First-principles data

Formula; Case; Method; Remark; Oxygen-17 quadrupolar coupling C_Q [MHz]
InGaZnO4 quenched into the amorphous state at 270 K ps⁻¹; "O atom (bonded to 2 In, 1 Ga and 1 Zn; 3.15 Å from the defect) at an O vacancy holding two H (charge +2; as one H on metal and a hydroxyl; the missing O was bonded to 2 In and 1 Ga; nearest metals Ga at 1.8 Å, In at 2.4 Å, Zn at 2.9 Å, In at 3.0 Å and In at 3.7 Å)"; LAK on r2SCAN geometries; "such values missed their lab check; a learned potential made the glass; the sign means little, as η is near 1"; -2.13